Calculated properties

Formula & Symmetry & Functional & Remark & Electron effective mass [electron masses] \\
\hline
LiTiRuSb & F-43m & DFT (LDA) & - & 0.81 \\
monoclinic Be3F4H4Mg & C2 & mTASK & - & 0.81 \\
In2B2O4SeS & Cm & DFT (LDA) & - & 0.35 \\
Sr2AuAs & R-3m & DFT (r2SCAN) & - & 0.24 \\
HgZn5Te6 & C222 & DFT (r2SCAN) & - & 0.09 \\
Rb2AuCl & R-3m & BLYP & - & 0.46 \\
BaMg2S3 & Immm & DFT-PBEsol & - & 0.43 \\
rhombohedral O2RbRh & R-3m & DFT-PBEsol & doubtful & 1.64 \\
tetragonal Ag3Br3INa & P4/mmm & DFT-PBEsol & - & 0.19 \\
orthorhombic AgK3Na2Te3 & Amm2 & DFT-PBEsol & - & 0.15 \\
monoclinic CdPb3Se4 & C2/m & DFT (r2SCAN) & doubtful & 0.22 \\
tetragonal NaO8W2Y & I-4 & DFT-PBEsol & doubtful & 2.14 \\
trigonal tribarium diantimonide & P-3m1 & LAK & - & 0.42 \\
monoclinic KNaO4Sb2 & C2 & TASK & - & 0.67 \\
orthorhombic AlAs3In3Sb & Pmm2 & hybrid DFT (HSE06) & - & 0.05 \\
NaLiBaSnO4 & I-4 & r2SCAN+D3(BJ) & - & 0.44 \\
CdZn6S7 & R3m & r2SCAN+rVV10 & - & 0.19 \\
tetragonal Ga5P3Sb2 & I-4m2 & mTASK & - & 0.16 \\
rhombohedral Cl6CsNa2Rh & R-3 & vdW-DF3-opt2 & doubtful & 2.74 \\
Cs2SrMgBr6 & Fm-3m & DFT-PBEsol & - & 0.29 \\
Cu2CdSiS4 & I-42m & DFT-PBEsol & - & 0.17 \\
cubic BaO6RaSnZr & F-43m & LAK & - & 0.45 \\
orthorhombic BrILa2S2 & Pmm2 & SG4 & doubtful & 2.51 \\
rhombohedral SSeTe2Zr2 & R3m & DFT-PBEsol & doubtful: the gap is so narrow that the bands may be inverted & 0.76 \\
PdTeO4 & C2/c & DFT-PBEsol & doubtful & 2.62 \\
InSnI2Br & Cm & DFT (LDA) & doubtful: it relaxed to a cell whose proportions differ from the given one's by over 8% & 0.54 \\
RbTlI2 & R3m & TASK & - & 0.53 \\
monoclinic CK3N4NaSi & Cm & hybrid DFT (HSE06) & - & 0.61 \\
rhombohedral F5KNa4 & R-3m & DFT (LDA) & - & 0.54 \\
CsAcSe2 & P63/mmc & DFT-PBEsol & - & 0.53 \\
SrFe2O6 & P-31m & DFT (r2SCAN) & not the ground state; doubtful & 3.05 \\
cubic AgF6Fr2Ga & Fm-3m & mTASK & - & 0.52 \\